At the r2SCAN+rVV10 level, RbAg2AuS2 in C2/m, No. 12 (-1.6% biaxial strain in the (010) plane) shows a theoretical band gap of 1.78 eV. According to r2SCAN+SOC, LaYPd2 in Fm-3m, No. 225 has a theoretical band gap of 0.00 eV. At the HISS+SOC level, CaBiS3 in C2/m, No. 12 (on the lattice of CaBiSe3) shows a theoretical band gap of 1.92 eV. According to DFT-HSE06, TiIrCu in I4mm, No. 107 has a theoretical band gap of 0.00 eV.